DFT results

We ran r2SCAN+U on monoclinic Ni4TaNb3Sb4O24 (space group P2, #3) and found that its G-modulus is 92 GPa and its E is 240 GPa.
We ran DFT-r2SCAN on orthorhombic nickel(IV) oxide (NiO2) (space group Pnnm, #58) and found that its G-modulus is 133 GPa and its E is 337 GPa.
We ran DFT-r2SCAN on tetragonal CoNiSi4 (space group P4/mmm, #123) and found that its G-modulus is 88 GPa and its E is 228 GPa.
We ran DFT-r2SCAN on monoclinic Cs2Bi2V2MoO12 (space group Cc, #9) and found that its G-modulus is 17 GPa and its E is 43 GPa.
We ran DFT-r2SCAN on tetragonal BeGe2Si3As2 (space group P-4m2, #115) and found that its G-modulus is 63 GPa and its E is 151 GPa.
When Ta2MoCN2 (space group P3m1) is calculated with DFT-r2SCAN, the G-modulus is 245 GPa and the E is 598 GPa.
We ran DFT-r2SCAN on hexagonal CaCuZnAl3 (space group P-6m2, #187) and found that its G-modulus is 52 GPa and its E is 127 GPa.
We ran r2SCAN+rVV10 on monoclinic CsTl2LaSeS2 (space group P2_1/m, #11) and found that its G-modulus is 9.7 GPa and its E is 25.1 GPa.
We ran r2SCAN+rVV10 on hexagonal WMoS4 (space group P-6m2, #187) and found that its G-modulus is 34 GPa and its E is 85 GPa.
We ran DFT-r2SCAN on tetragonal Cu3Al (space group I4/mmm, #139) and found that its G-modulus is 44 GPa and its E is 120 GPa. Experimentally, Cu3Al (bcc, Im-3m) has a Young's modulus of 81.4 GPa (polycrystal, 873 K).
We ran DFT-r2SCAN on hexagonal NaLiB2C2 (space group P-6m2, #187) and found that its G-modulus is 129 GPa and its E is 301 GPa.
We ran r2SCAN+D4 on monoclinic diselenium pentoxide (Se2O5) (space group P2_1/c, #14) and found that its G-modulus is 11 GPa and its E is 28 GPa.
When cubic BeSc2S4 (space group Fd-3m, #227) is calculated with r2SCAN+rVV10, the G-modulus is 49 GPa and the E is 123 GPa.
When monoclinic Mn2HF3 (space group P2_1/c, #14) is calculated with DFT-r2SCAN, the G-modulus is 28 GPa and the E is 74 GPa.
When orthorhombic indium(II) sulfide (InS) (space group Immm, #71) is calculated with DFT-r2SCAN, the G-modulus is 20 GPa and the E is 52 GPa.
When tetragonal Pb3Sn (space group P4/mmm, #123) is calculated with r2SCAN+rVV10, the G-modulus is 10 GPa and the E is 28 GPa.
We ran DFT-r2SCAN on cubic niobium(II) oxide (NbO) (space group Pm-3m, #221) and found that its G-modulus is 159 GPa and its E is 395 GPa.
We ran r2SCAN+rVV10 on rhombohedral Li22Cu7Ge7Te4 (space group R3m, #160) and found that its G-modulus is 31 GPa and its E is 76 GPa.
We ran r2SCAN+rVV10 on tetragonal HgAu2O4 (space group I4_1/a, #88) and found that its G-modulus is 39 GPa and its E is 107 GPa.
We ran r2SCAN+U on hexagonal FeAuO2 (space group P6_3/mmc, #194) and found that its G-modulus is 52 GPa and its E is 140 GPa.
We ran r2SCAN+U on orthorhombic LaYNi2O7 (space group Imma, #74) and found that its G-modulus is 98 GPa and its E is 251 GPa.
We ran r2SCAN+rVV10 on Ba2SrMgTe2S3 (space group P21/m) and found that its G-modulus is 17 GPa and its E is 43 GPa.
We ran DFT-r2SCAN on TaNbNi6 (space group Pmm2) and found that its G-modulus is 87 GPa and its E is 233 GPa.
When orthorhombic polonium(IV) oxide (PoO2) (space group Pbca, #61) is calculated with DFT-r2SCAN, the G-modulus is 43 GPa and the E is 108 GPa.
We ran DFT-r2SCAN on ZrPd5Si (space group P4/mmm) and found that its G-modulus is 66 GPa and its E is 177 GPa.
We ran DFT-r2SCAN on Ba4ZrSb4 (space group P-1) and found that its G-modulus is 11 GPa and its E is 29 GPa.
When monoclinic Zn7O6S (space group C2, #5) is calculated with DFT-r2SCAN, the G-modulus is 40 GPa and the E is 110 GPa.
We ran r2SCAN+rVV10 on orthorhombic Al9Sb5Te6 (space group Pmm2, #25) and found that its G-modulus is 18 GPa and its E is 46 GPa.
When HgIn4P4S (space group R3m) is calculated with r2SCAN+rVV10, the G-modulus is 30 GPa and the E is 78 GPa.
When tetragonal Ru3V2O10 (space group P4_2/mnm, #136) is calculated with DFT-r2SCAN, the G-modulus is 107 GPa and the E is 282 GPa.
We ran DFT-r2SCAN on orthorhombic distrontium cerium oxide (Sr2CeO4) (space group Pnma, #62) and found that its G-modulus is 30 GPa and its E is 71 GPa.
We ran DFT-r2SCAN on Mn11Ge9N20 (space group I-4) and found that its G-modulus is 72 GPa and its E is 189 GPa.